Calculated properties

| Compound | Symmetry | Case | Theory | Remark | Result |
|---|---|---|---|---|---|
| Na2Ge2Se5 | P2_1/c | - | PBEsol | - | lowest optical phonon at the zone centre (negative if imaginary) 15.73 cm⁻¹ |
| InB4P3Sb2 | R3m | - | LDA | doubtful: it includes the strain energy of another functional's geometry | energy of formation 0.17 eV/atom |
| Li4In2Al2Se3S5 | P1 | -0.5% biaxial strain in the (100) plane | PBEsol | - | computed smallest direct gap 2.545 eV |
| PbMgSe2 | Pmmn | [010]–[100] shear strain: +1.5% | r2SCAN+rVV10 | - | energy relative to the unstrained cell 0.851 meV/atom; shear stress 0.627 GPa |